Simulation summary

Compound  Case  Functional  Remark  Activation energy of the defect diffusion coefficient, charge +2, 100–400 °C [eV]  Common logarithm of the pre-exponential diffusion constant D₀ in cm² s⁻¹, charge state +2, 100 to 400 °C
an O vacancy in amorphous InGaZnO4 of low density (5.53 g/cm³)  168-atom sample no. 5  r2SCAN + transition-state theory  a learned potential made the glass; not checked against measurements; corrected for the glass's own relaxation  1.38  -1.5